Computed values

| Formula | System | Functional | Remark | Result |
|---|---|---|---|---|
| bare Rh(111) slab | reaction Hf(NMe2)4 → Hf(NMe2)3* + NMe2* (Hf(NMe2)4 = tetrakis(dimethylamido)hafnium) at a full inhibitor layer of butanethiol (bound by BuSH → C4H9S* + ½ H2; 7.0 per nm²), A = 0.99 nm², P = 10 Pa | transition-state theory on r2SCAN+rVV10 | not checked against measurements; a structure isn't fully relaxed; a surface atom is drawn up, over an unknown barrier; from a constrained structure, not a true saddle; r2SCAN+rVV10's magnetism here may be an artefact; the final products' energy is unknown; the top may be a constrained point on the way into the layer; with estimated vibrations | log10 of the net rate per site in s⁻¹ at 150 °C, ignoring competing reactions -63.7; log10 of the net rate per site in s⁻¹ at 250 °C, ignoring competing reactions -52.8; log10 of the net rate per site in s⁻¹ at 350 °C, ignoring competing reactions -45.4 |
| bare Pt(111) | reaction Ru(acac)2(CO)2 → C12H13O6Ru* + H* (by C-H scission; Ru(acac)2(CO)2 = bis(acetylacetonato)dicarbonylruthenium), 1.67 nm² cell | optB88-vdW//r2SCAN+rVV10 | r2SCAN+rVV10 missed its lab check on barriers; its electronic state is in doubt | ΔE‡ relative to the separated reactants -1.35 eV |
| amorphous SiO2 surface with an OH density of 4.1 nm⁻² | reaction C2H6ClSi* + H2 → C2H7ClSi + H* at a full inhibitor layer of dichlorodimethylsilane (bound by SiMe2Cl2 + H* → SiC2H6Cl* + HCl; 2.8 per nm²), A = 1.45 nm² per cell | r2SCAN+rVV10 | this method missed its lab check on layers' densities and losses; one patch of a glass that a learned potential made; the slab has a lower form | transition-state energy relative to the adsorbed state 2.52 eV; ΔE‡ relative to the separated reactants 2.45 eV; final-state energy with products adsorbed, relative to reactants at infinite separation 0.96 eV; reaction energy including product desorption, relative to the separated reactants 1.37 eV; desorption energy of the gaseous by-product 0.42 eV |
| bare Mo(110) slab | reaction C6H13S* → C6H13* + S* at a full inhibitor layer of hexanethiol (bound by HexSH → C6H13S* + ½ H2; 5.9 per nm²), A = 1.54 nm² per cell | transition-state theory on r2SCAN+rVV10 | this method missed its lab check on layers' densities and losses; the loss may only thin the layer; the product can fall back, so it assumes a further step that takes 1 s; the products may lie far above their lowest places; with estimated vibrations | log10 of the net rate per site in s⁻¹ at 150 °C, ignoring competing reactions -1.9; log10 of the net rate per site in s⁻¹ at 250 °C, ignoring competing reactions -1.5; log10 of the net rate per site in s⁻¹ at 350 °C, ignoring competing reactions -1.3; log10 of the net rate per site in s⁻¹ at 450 °C, ignoring competing reactions -1.1 |
| bare W(110) | Mo(CO)6 adsorbed on a full inhibitor layer of 1-octanethiol (bound by OctSH → C8H17S* + ½ H2; 6.1 per nm²), 1.48 nm² cell | optB88-vdW//r2SCAN+rVV10 | not checked against measurements | non-dissociative adsorption energy (negative if bound) -0.41 eV |
| bare Cu(111) | reaction Mo(PhEt)2 → Mo(PhEt)* + PhEt* (Mo(PhEt)2 = bis(ethylbenzene)molybdenum), 1.48 nm² cell, gas at 10 Pa | transition-state theory on r2SCAN+rVV10 | this method missed its lab check on sticking probabilities; a structure isn't fully relaxed; the path was followed in a higher electronic state; the saddle covers only part of the step | log10 of the reverse rate constant in s⁻¹ at 250 °C -1.6 |
| hydroxylated w-ZnO(0001) with 5.6 bridging OH nm⁻² | reaction HfCp(NMe2)3 → Hf(C5H5)(NMe2)2* + NMe2* (HfCp(NMe2)3 = (cyclopentadienyl)tris(dimethylamido)hafnium), A = 1.08 nm², P = 10 Pa | transition-state theory on r2SCAN+rVV10 | this method missed its lab check on sticking probabilities; a lower, reacted state exists; includes a rearrangement of the surface; the adsorbed molecule has a nearly broken bond; the polar slab has an unscreened field; the saddle may be that of another motion; with estimated vibrations | log10 of the prefactor of the reaction from the adsorbed state in s⁻¹ at 250 °C 12.5; log k (base 10, k in s⁻¹) for the surface reaction from the adsorbed state at 250 °C 5.7 |
| amorphous Al2O3 surface with an OH density of 7.2 nm⁻² | reaction GeCl4 → GeCl3* + Cl* (with one of the surface's OH pulled off it and onto the Ge, so that the unit has no bond to the surface), A = 1.11 nm², P = 10 Pa | transition-state theory on rev-vdW-DF2//r2SCAN+rVV10 | this method missed its lab check on sticking probabilities; a lower path may exist; a product has no bond to the surface, and might desorb; includes a surface proton's move; one patch of a glass that a learned potential made; the product can fall back, so it assumes a further step that takes 1 s; the saddle may be that of another motion; the slab has a lower form; with estimated vibrations | log10 of the net rate per site in s⁻¹ at 150 °C, ignoring competing reactions -3.3; log10 of the net rate per site in s⁻¹ at 250 °C, ignoring competing reactions -5.1; log10 of the net rate per site in s⁻¹ at 350 °C, ignoring competing reactions -6.5; log10 of the net rate per site in s⁻¹ at 450 °C, ignoring competing reactions -7.5 |